r²SCAN+rVV10 run on rocksalt-structured ZnO with substitutional Al (8.33% of cation sites) and charge-compensating cation vacancies (4.17% of cation sites), stress-free, one quasi-random Zn42Al4O48 cell finished: volume per cation site = 18.91 Å³
r²SCAN+rVV10 run on Pca2₁ ZrO2 with 6.25% La on cation sites, compensated by vacancies on 1.56% of O sites, (001) film at -3% biaxial strain, one quasi-random Zr30La2O63 cell, uniform polarization reversal with oxygen crossing the cation planes, through Pbcm finished: volume per cation site (at the transition state) = 33.17 Å³, calculated band gap (at the transition state) = 3.68 eV
r²SCAN+rVV10 run on Y–Ti co-doped polar o-phase HfO2 (Pca2_1) with Y on 12.5% and Ti on 6.25% of cation sites, compensated by vacancies on 3.12% of O sites, stress-free, one quasi-random Hf26Y4Ti2O62 cell, uniform polarization reversal with oxygen crossing the cation planes, through Pbcm (remark: the polar phase is strongly distorted) finished: volume per cation site (at the transition state) = 33.40 Å³, calculated band gap (at the transition state) = 3.37 eV
r²SCAN+rVV10 run on AlN in the NaCl (B1) structure containing 16.7% calcium and 16.7% tin on the metal sites, stress-free, one quasi-random Al32Ca8Sn8N48 cell finished: volume per cation site = 20.07 Å³
r²SCAN+rVV10 run on cation-codoped polar orthorhombic HfO2 containing Si (3.12% of cation sites) and Ce (3.12% of cation sites), stress-free, one quasi-random Hf30SiCeO64 cell finished: volume per cation site = 33.22 Å³, mean polar displacement of the anions from their fluorite sites = 0.259 Å
r²SCAN+rVV10 run on polar orthorhombic (Pca21) Hf0.5Zr0.5O2 with Al on 6.25% of the cation sites, Gd on 6.25% of the cation sites and compensating vacancies on 3.12% of the O sites, stress-free, one quasi-random Hf14Zr14Al2Gd2O62 cell, lowest unconstrained path found for polarization reversal in 32 formula units (remark: 4f levels left out) finished: volume per cation site (at the transition state) = 33.27 Å³, calculated band gap (at the transition state) = 4.37 eV
r²SCAN+rVV10 run on layered hexagonal phase of AlN containing magnesium at 8.33% and titanium at 8.33% of the cation sites, constrained to stay flat, clamped to the wurtzite phase's (0001) plane at +2% biaxial strain, one quasi-random Al40Mg4Ti4N48 cell finished: volume per cation site = 19.23 Å³, c/a ratio = 1.342, mean in-plane stress (positive if tensile) = -18.0 GPa
r²SCAN+rVV10 run on Pca21 ZrO2 with Se replacing 1.56% of the anions, stress-free, Zr32O63Se cell, lowest unconstrained path found for polarization reversal in 32 formula units finished: volume per cation site (at the transition state) = 34.23 Å³, calculated band gap (at the transition state) = 3.21 eV
r²SCAN+rVV10 run on polar orthorhombic (Pca21) ZrO2 with La on 3.12% of the cation sites and V on 3.12% of the cation sites, stress-free, one quasi-random Zr30LaVO64 cell, uniform polarization reversal with oxygen crossing the cation planes, through Pbcm finished: volume per cation site (at the transition state) = 33.30 Å³, calculated band gap (at the transition state) = 2.08 eV
r²SCAN+rVV10 run on layered hexagonal (held flat) AlN with Zn on 16.7% of the cation sites and Zr on 16.7% of the cation sites, clamped to the wurtzite phase's (0001) plane at -2% biaxial strain, one quasi-random Al32Zn8Zr8N48 cell finished: volume per cation site = 20.74 Å³, c/a ratio = 1.523, mean in-plane stress (positive if tensile) = -34.2 GPa
r²SCAN+rVV10 run on beryllium- and germanium-codoped wurtzite AlN, with 25% and 25% of cation sites occupied, respectively, stress-free, one quasi-random Al24Be12Ge12N48 cell, uniform polarization reversal through the layered hexagonal structure finished: volume per cation site (at the transition state) = 19.16 Å³, c/a ratio (at the transition state) = 1.387, calculated band gap (at the transition state) = 1.48 eV
r²SCAN+rVV10 run on Pca2₁ Hf0.25Zr0.75O2 with 6.25% La on cation sites, compensated by vacancies on 1.56% of O sites, stress-free, one quasi-random Zr23Hf7La2O63 cell, uniform polarization reversal through the tetragonal structure finished: volume per cation site (at the transition state) = 34.49 Å³, calculated band gap (at the transition state) = 3.93 eV
r²SCAN+rVV10 run on Pca2₁ HfO2 with 6.25% In on cation sites, compensated by vacancies on 1.56% of O sites, (001) film at -2% biaxial strain, one quasi-random Hf30In2O63 cell, lowest unconstrained path found for polarization reversal in 32 formula units finished: volume per cation site (at the transition state) = 32.36 Å³, calculated band gap (at the transition state) = 4.35 eV
r²SCAN+rVV10 run on Sn-alloyed polar Pca2₁ ZrO2 with Sn on 6.25% of cation sites, clamped to the polar phase's (111) plane at +2% biaxial strain, in its own lowest orientation, one quasi-random Zr30Sn2O64 cell finished: volume per cation site = 34.71 Å³, mean in-plane stress (positive if tensile) = 5.3 GPa
r²SCAN+rVV10 run on Sr/Hf co-doped zinc-blende AlN (16.7% Sr and 16.7% Hf, as fractions of cation sites), stress-free, one quasi-random Al32Sr8Hf8N48 cell finished: volume per cation site = 24.98 Å³
r²SCAN+rVV10 run on antipolar orthorhombic (Pbca) HfO2 with La on 12.5% of the cation sites and compensating vacancies on 3.12% of the O sites, clamped to the polar phase's (001) plane at +2% biaxial strain, in its own lowest orientation, one quasi-random Hf28La4O62 cell finished: volume per cation site = 34.86 Å³, mean in-plane stress (positive if tensile) = 5.4 GPa